{"formula": "the reaction SiH4* → SiH3* + H* on Si-terminated NbSi2(10-12) precovered with 7.8 CH3 per nm²", "case": "1.53 nm² cell", "xc": "RPBE//rev-vdW-DF2", "remark": "the surface itself rearranges; the layer rearranges into a higher form than its reference, and a lower one may exist; may include a further rebuilding of the surface; any barrier to entering the layer is left out", "transition-state energy referenced to the vapor-phase reactant [eV]": 0.64}
{"formula": "otherwise clean GaAs(111)A-2×2", "case": "reaction AsH2C(CH3)3(g) + Cl* → AsHC(CH3)3* + HCl(g) (exchange with a surface group; the molecule's H atom bonds to the surface group's Cl atom, and the rest of the molecule stays on the surface) at a surface Ga atom, next to an H-covered As atom, in-plane cell area 1.66 nm²", "xc": "rev-vdW-DF2//r2SCAN+rVV10", "remark": "not checked against measurements; the barrier may be largely the molecule's release from another site", "forward reaction barrier from the adsorbed state [eV]": 1.40, "apparent barrier referenced to separated reactants [eV]": 0.58, "activation energy of the reverse reaction starting from the adsorbed products [eV]": 0.01, "overall energy barrier including desorption (largest rise from any state to a later one) [eV]": 1.61}
{"formula": "IrO2", "sg": "P42/mnm, #136", "case": "I_{i} diffusion, along the [001] axis of most rapid transport, exposed to HI and H2 at 1 bar each, treated as a dilute solid solution with no compound precipitation", "xc": "r2SCAN + harmonic transition-state theory", "remark": "not checked against measurements; the small cell strains the interstitial, raising its energy; in at least one functional the barrier is too small to resolve; reaching this path from the most stable site may cost more", "log10 permeability in atoms/(m·s) at 100 °C": -105.7, "log10 permeability in atoms/(m·s) at 400 °C": -51.3, "log10 permeability in atoms/(m·s) at 800 °C": -26.1}
{"formula": "Cu_i point defect near the interface of a-HfO2 on a-In3GaZn2O8", "case": "within the a-In3GaZn2O8 film, 0.5 Å away from interface no. 2, (4 O, 1 Zn)-coordinated at net charge +3, (2 O, 1 Zn)-coordinated at net charge +1", "xc": "HSE06", "remark": "one site in one model; includes a wider rearrangement of the stack; not converged with the cell's size", "U_eff (q = +2) [eV]": 1.78}